Simulation summary

Calculations on HfGeO4 (P-4m2) with DFT (PBE) (remark: without LO-TO splitting) yield a highest zone-center phonon frequency of 708 cm⁻¹.
With DFT (PBE), we obtain for L12 MnPt3 (Pm-3m) a density of states within about 0.2 eV of the Fermi level of 0.814 states/eV per atom, a mean Fermi velocity of 4.094 10⁵ m/s, a spin polarisation near the Fermi level of 22.61 % and a largest spin moment on one atom of 3.791 μB. As measured, it has an ordered moment of 3.6 μB (Cu3Au type, for Mn, 77 K, atomically ordered).